{"compound": "monoclinic NaY(SO₄)₂", "space_group": "P2₁/m, no. 11", "method": "r²SCAN", "vib. free energy (50 K) [meV atom⁻¹]": 90, "vib. free energy (100 K) [meV atom⁻¹]": 88, "vib. free energy (200 K) [meV atom⁻¹]": 79, "vib. free energy (298 K) [meV atom⁻¹]": 63, "vib. free energy (600 K) [meV atom⁻¹]": -18, "vib. free energy (1000 K) [meV atom⁻¹]": -177}